1. Ba$_2$BiSb [Amm2]: r2SCAN+rVV10 computed band gap 0.00 eV
2. Ba$_3$GeP$_4$ [Pnma]: r2SCAN+rVV10 computed band gap 0.80 eV
3. calcium tungsten oxide [P2$_1$/c]: HSE computed band gap 2.54 eV
4. YPoI [Pmmn]: HSE computed band gap 1.56 eV
5. germanium difluoride [P2$_1$2$_1$2$_1$]: HSE computed band gap 5.19 eV
6. CaMg$_{14}$TiO$_{16}$ [Pmmm]: HSE computed band gap 1.40 eV
7. CeY$_3$N$_4$ [Cmmm]: HSE computed band gap 0.00 eV
8. Pr(SO$_4$)Cl [P2$_1$/c]: r²SCAN (remark: 4f levels left out) computed band gap 5.33 eV
9. RbZnBr$_3$ [Cmc2$_1$]: r2SCAN+rVV10 computed band gap 4.12 eV
10. K2NaP [P63/mmc]: HSE computed band gap 1.03 eV
11. calcium hexaborate [P2$_1$/c]: HSE computed band gap 7.69 eV
12. TiV2O6 [Cm]: HSE computed band gap 2.53 eV
13. Fr$_2$PtH$_4$ [I4/mmm]: HSE computed band gap 3.20 eV
14. TaRuAs [Pnma]: HSE computed band gap 0.00 eV
15. PaIrPO [P4/nmm]: HSE computed band gap 0.00 eV
16. Ag$_2$Br$_6$Cl [C2/c]: HSE computed band gap 0.00 eV